Simulation summary

TS1 for In–O cleavage by HCl in the In2O3 cluster model In(OH)2(H2O)-OIn(OH)2(H2O) in aqueous solution, 3 further explicit waters, etchant at 1 mol/L, its parts already together, a path on which the metal first binds the new group; at this point: In-Cl forms
functional: ωB97M-V/SMD//B3LYP-D4
In-O Wiberg bond order (bond to the leaving group): 0.41
intrinsic atomic orbital charge on the central In: 1.59 e
intrinsic atomic orbital charge on the leaving O: -0.90 e
In-Cl Wiberg bond order (forming bond): 0.18

second transition state for In–O bond cleavage in InF2(H2O)-OIn(OH)2(H2O) (In2O3 cluster model) by HF in aqueous solution, 3 further explicit waters, etchant at 1 mol/L, a path on which the metal first binds the new group; at this point: In-O breaks and H transfer
functional: ωB97M-V/SMD//B3LYP-D4
In-O Wiberg bond order (bond to the leaving group): 0.07
intrinsic atomic orbital charge on the central In: 1.67 e
intrinsic atomic orbital charge on the leaving O: -0.90 e